{"compound": "KLiTe", "space_group": "P4/nmm", "system": "biaxial ε∥ = -1.5%, (001) plane", "method": "PET-OMAD-S (machine-learned potential)", "E_strain [meV atom⁻¹]": 1.433, "⟨σ∥⟩ (tension positive) [GPa]": -0.549}
{"compound": "HfNb4C2N3", "space_group": "R3m", "system": "+0.8% biaxial strain in the (0001) plane", "method": "PET-OMat-S (machine-learned potential)", "E_strain [meV atom⁻¹]": 1.569, "⟨σ∥⟩ (tension positive) [GPa]": 2.856}
{"compound": "laffittite (AgHgAsS₃)", "system": "biaxial ε∥ = -0.5%, (001) plane", "method": "PET-OMat-S (machine-learned potential)", "E_strain [meV atom⁻¹]": 0.232, "⟨σ∥⟩ (tension positive) [GPa]": -0.320}
{"compound": "ordered GaAs₀.₅Sb₀.₅", "space_group": "Pmm2", "system": "biaxial ε∥ = -2.4%, (100) plane", "method": "MACE-MPA-0 (machine-learned potential)", "E_strain [meV atom⁻¹]": 10.49, "⟨σ∥⟩ (tension positive) [GPa]": -2.676}
{"compound": "KSrCO₃F", "space_group": "P6̄m2", "system": "uniaxial [0001] strain of +1.5%, laterally clamped", "method": "GGA-PBEsol", "E_strain [meV atom⁻¹]": 0.848, "uniaxial normal stress (compression negative) [GPa]": 1.476}
{"compound": "ZrHf₂NbN₄", "space_group": "Cmmm", "system": "uniaxially strained by -2.4% along [010]", "method": "MACE-MPA-0 (machine-learned potential)", "E_strain [meV atom⁻¹]": 10.10, "uniaxial normal stress (compression negative) [GPa]": -12.05}
{"compound": "InGaPAs", "space_group": "Pmm2", "system": "+1.5% biaxial strain in the (001) plane, other dimensions held", "method": "GGA-PBE", "E_strain [meV atom⁻¹]": 4.200, "⟨σ∥⟩ (tension positive) [GPa]": 1.810}
{"compound": "InScMn2O6", "space_group": "P-3m1", "system": "-3.6% biaxial strain in the (0001) plane, other dimensions held", "method": "PET-OMat-S (machine-learned potential)", "E_strain [meV atom⁻¹]": 39.90, "⟨σ∥⟩ (tension positive) [GPa]": -16.32}
{"compound": "TiCrCSi", "space_group": "R3m", "system": "uniaxial [0001] strain of -4.5%, laterally clamped", "method": "MACE-MPA-0 (machine-learned potential)", "E_strain [meV atom⁻¹]": 23.75, "uniaxial normal stress (compression negative) [GPa]": -13.83}
{"compound": "Zr₂TiGeO₈", "space_group": "Cm", "system": "(100)-plane biaxial strain: +3%, cell clamped out of plane", "method": "r2SCAN meta-GGA", "E_strain [meV atom⁻¹]": 21.68, "⟨σ∥⟩ (tension positive) [GPa]": 8.530}
{"compound": "ordered Mg₀.₂Zn₀.₈O", "space_group": "I4̄m2", "system": "biaxial ε∥ = +1%, (110) plane", "method": "rigid-ion Morse (force field)", "E_strain [meV atom⁻¹]": 0.520, "⟨σ∥⟩ (tension positive) [GPa]": 0.694}
{"compound": "ordered In₀.₅Ga₀.₅Te", "space_group": "I4/mcm", "system": "biaxial ε∥ = +1.2%, (001) plane", "method": "CHGNet 0.3.0 (machine-learned potential)", "E_strain [meV atom⁻¹]": 0.398, "⟨σ∥⟩ (tension positive) [GPa]": 0.158}
{"compound": "CaYb", "space_group": "Pmmn", "system": "uniaxially strained by -0.75% along [100]", "method": "GGA-PBEsol", "E_strain [meV atom⁻¹]": 0.118, "uniaxial normal stress (compression negative) [GPa]": -0.160}
{"compound": "ordered Ga₀.₅Al₀.₅Sb", "space_group": "P3m1", "system": "biaxial ε∥ = -1%, (101̄0) plane", "method": "GGA-PBEsol", "E_strain [meV atom⁻¹]": 1.959, "⟨σ∥⟩ (tension positive) [GPa]": -1.099}
{"compound": "YbMg₂Bi₂", "space_group": "P3̄m1", "system": "biaxial ε∥ = -2.4%, (0001) plane", "method": "GGA-PBE", "remark": "4f levels left out", "E_strain [meV atom⁻¹]": 9.519, "⟨σ∥⟩ (tension positive) [GPa]": -2.180}
{"compound": "Cu₃PS₂Se₂", "space_group": "C2", "system": "applied [100]–[010] shear of +4.5%", "method": "r2SCAN meta-GGA", "E_strain [meV atom⁻¹]": 5.526, "shear stress component [GPa]": 2.091}
{"compound": "CdMgSTe", "space_group": "R3m", "system": "+3% biaxial strain in the (10-10) plane, other dimensions held", "method": "PET-MAD-S 1.6 (machine-learned potential)", "E_strain [meV atom⁻¹]": 16.17, "⟨σ∥⟩ (tension positive) [GPa]": 2.807}
{"compound": "naquite (iron monosilicide)", "system": "uniaxial [001] strain of -3%, laterally clamped", "method": "SevenNet-0 (machine-learned potential)", "E_strain [meV atom⁻¹]": 8.239, "uniaxial normal stress (compression negative) [GPa]": -8.761}
{"compound": "Ta₅NbC₆", "space_group": "Pmmm", "system": "biaxial ε∥ = -0.75%, (001) plane", "method": "GGA-PBEsol", "E_strain [meV atom⁻¹]": 2.893, "⟨σ∥⟩ (tension positive) [GPa]": -5.573}
{"compound": "Ga2AlN3", "space_group": "P3m1", "system": "+2.4% uniaxial strain along [0001]", "method": "SevenNet-0 (machine-learned potential)", "E_strain [meV atom⁻¹]": 6.588, "uniaxial normal stress (compression negative) [GPa]": 7.732}
{"compound": "spinel cadmium aluminum oxide", "system": "uniaxial [001] strain of +1.6%, laterally clamped", "method": "GGA-PBEsol", "E_strain [meV atom⁻¹]": 1.774, "uniaxial normal stress (compression negative) [GPa]": 3.753}
{"compound": "InGaAl2O6", "space_group": "R3", "system": "+1.5% uniaxial strain along [11-20]", "method": "GGA-PBE", "E_strain [meV atom⁻¹]": 1.897, "uniaxial normal stress (compression negative) [GPa]": 4.259}
{"compound": "Th₂N₂BrCl", "space_group": "P2₁/m", "system": "biaxial ε∥ = +1.5%, (001) plane", "method": "GGA-PBEsol", "E_strain [meV atom⁻¹]": 3.985, "⟨σ∥⟩ (tension positive) [GPa]": 2.069}
{"compound": "Bi3Sb", "space_group": "R3m", "system": "+1.5% biaxial strain in the (0001) plane, other dimensions held", "method": "GGA-PBEsol", "E_strain [meV atom⁻¹]": 5.111, "⟨σ∥⟩ (tension positive) [GPa]": 1.598}
{"compound": "ordered Ta₀.₅Nb₀.₅B", "space_group": "Amm2", "system": "uniaxially strained by +3% along [100]", "method": "PET-MAD-S 1.6 (machine-learned potential)", "E_strain [meV atom⁻¹]": 13.29, "uniaxial normal stress (compression negative) [GPa]": 12.28}
{"compound": "cubic argentous oxide", "system": "biaxial ε∥ = +1.6%, (001) plane", "method": "GGA-PBEsol", "E_strain [meV atom⁻¹]": 0.104, "⟨σ∥⟩ (tension positive) [GPa]": 0.087}
{"compound": "Al₄P₂AsSb", "space_group": "Cm", "system": "uniaxial [010] strain of +3%, laterally clamped", "method": "GFN1-xTB (tight binding)", "E_strain [meV atom⁻¹]": 6.957, "uniaxial normal stress (compression negative) [GPa]": 3.230}
{"compound": "TaTi₄C₅", "space_group": "R3̄m", "system": "uniaxial [0001] strain of +3%, laterally clamped", "method": "PET-MAD-S 1.6 (machine-learned potential)", "E_strain [meV atom⁻¹]": 12.70, "uniaxial normal stress (compression negative) [GPa]": 13.02}
{"compound": "brownmillerite Sr₂In₂O₅", "space_group": "Ima2", "system": "uniaxially strained by -2% along [001]", "method": "GGA-PBE", "E_strain [meV atom⁻¹]": 2.548, "uniaxial normal stress (compression negative) [GPa]": -2.428}
{"compound": "ordered Hg₀.₅Zn₀.₅S", "space_group": "R3m", "system": "biaxial ε∥ = +3%, (0001) plane", "method": "Stillinger-Weber (force field)", "E_strain [meV atom⁻¹]": 16.47, "⟨σ∥⟩ (tension positive) [GPa]": 3.868}
{"compound": "HfZrS4", "space_group": "P-3m1", "system": "-4.5% uniaxial strain along [1-100]", "method": "MACE-MPA-0+D3(BJ) (machine-learned potential)", "E_strain [meV atom⁻¹]": 20.32, "uniaxial normal stress (compression negative) [GPa]": -6.455}
{"compound": "Hf₃SnO₈", "space_group": "Amm2", "system": "uniaxial [001] strain of +1.5%, laterally clamped", "method": "GGA-PBE", "E_strain [meV atom⁻¹]": 1.600, "uniaxial normal stress (compression negative) [GPa]": 3.351}